Computed values

ordered NaSn0.5Ge0.5F2Br [No. 6] | DFT-HSE06 (remark: doubtful) | harmonic mean of the directional hole effective masses 1.577 m_e
Zr2Ti2SeS7 [Cm] | GFN1-xTB (tight binding) (remark: doubtful: the gap is so narrow that the bands may be inverted) | harmonic mean of the directional hole effective masses 1.090 m_e
CaGaBSnO6 [No. 146] | DFT-r2SCAN (remark: doubtful) | harmonic mean of the directional hole effective masses 1.381 m_e
Rb2GeClBr3 [No. 71] | DFT-PBEsol | harmonic mean of the directional hole effective masses 0.144 m_e | Hill shear modulus 8.52 GPa | E_VRH 22.32 GPa | polycrystalline Poisson's ratio ν (Hill average) 0.310 | longitudinal sound speed in the polycrystalline material 2.921 km/s | isotropic aggregate V_S 1.532 km/s
KCaSbI6 [No. 149] | AM05 | harmonic mean of the directional hole effective masses 3.567 m_e
Al3B2P4As [Cm] | r2SCAN-L (remark: doubtful) | harmonic mean of the directional hole effective masses 0.359 m_e
YAlN2 [No. 123] | DFT-r2SCAN | harmonic mean of the directional hole effective masses 0.297 m_e | YN–AlN mixing energy (Fm-3m endmembers as reference) 536.1 meV per atom
ordered ZrIBr0.25Cl0.75 [No. 1] | HSE06+D3(BJ) | harmonic mean of the directional hole effective masses 0.990 m_e | ZrICl–ZrIBr mixing energy (Cm endmembers as reference) 0.928 meV per atom